Q: What does M11 give for Pb2Cd3SnTe6 in P3m1 (remark: doubtful: the step to a band edge, which was taken from another method's bands, may not hold here)?
A: The theoretical band gap is 3.20 eV.

Q: What does DFT-HSE06 give for W2Mo in Cmcm (under biaxial strain of +0.8% in the (001) plane)?
A: The theoretical band gap is 0.00 eV.

Q: What does LC-ωPBE give for CaS2C2O6H6 in R-3?
A: The theoretical band gap is 12.19 eV.

Q: What does DFT-PBEsol give for Cd7S5SeTe in R3m (at 6 GPa)?
A: The theoretical band gap is 0.00 eV.

Task: estimate the PBEsol+DMFT result for Nb5Mn in P4/mmm.
Answer: theoretical band gap 0.00 eV

Q: What does SOGGA11-X give for PdS6Br2 in P-1 (uniaxial strain ∥ [001]: -1%)?
A: The theoretical band gap is 4.03 eV.

Task: estimate the HSE06@PBE result for wurtzite GeC in P63mc (-1.5% biaxial strain in the (0001) plane).
Answer: theoretical band gap 3.17 eV

Task: estimate the rVV10 result for C7H5Br2NO2 in P-1 (pressure: 1.5 GPa).
Answer: theoretical band gap 2.49 eV

Task: estimate the HISS result for CH3N3O2S in P-1.
Answer: theoretical band gap 6.42 eV

Q: What does MN12-SX give for Mg2Cd2S3Se in Cmm2?
A: The theoretical band gap is 2.78 eV.

Task: estimate the DFT-HSE06 result for Hf4N5 in C2/m.
Answer: theoretical band gap 0.00 eV

Q: What does DFT-r2SCAN give for SrB2PtO6 in R-3 (under biaxial strain of -3.6% in the (0001) plane)?
A: The theoretical band gap is 2.83 eV.

Q: What does sX-LDA give for Bi2In2Te3S3 in Pm?
A: The theoretical band gap is 0.74 eV.

Q: What does r2SCAN0 give for InGa3As3Sb in P3m1 (remark: doubtful)?
A: The theoretical band gap is 0.82 eV.

Task: estimate the DFT-HSE06 result for La6Co2Pd in P-31m (P-31m-ordered, unlike-pair fraction 33%).
Answer: theoretical band gap 0.00 eV

Task: estimate the DD-RSH-CAM result for LaLuAl2O6 in P-3m1 (pressure: 20 GPa).
Answer: theoretical band gap 7.01 eV

Q: What does DFT-HSE06 give for Cu2STe in R3m?
A: The theoretical band gap is 0.00 eV.

Q: What does HSEsol give for monoclinic ZnWO4 (uniaxial strain ∥ [001]: +2%)?
A: The theoretical band gap is 4.38 eV.

Task: estimate the PBE0-1/3 result for RbBe4As3 in P4/mmm.
Answer: theoretical band gap 2.12 eV

Q: What does DD-RSH-CAM give for C4Cl4S3 in P-1?
A: The theoretical band gap is 3.96 eV.

Task: estimate the DFT-HSE06 result for HfTi2Pt in Ama2.
Answer: theoretical band gap 0.00 eV

Q: What does HSE06+D3 give for SbAs3Se6 in P21/m (uniaxial strain ∥ [100]: +1.6%)?
A: The theoretical band gap is 0.96 eV.

Task: estimate the DFT-HSE06 result for PbHgS2 in Amm2 (pressure: 4 GPa).
Answer: theoretical band gap 0.00 eV

Q: What does HSE06+D3(BJ) give for ZrSn2S6 in P-3m1 (in the unit cell of ZrSn2Se6)?
A: The theoretical band gap is 2.04 eV.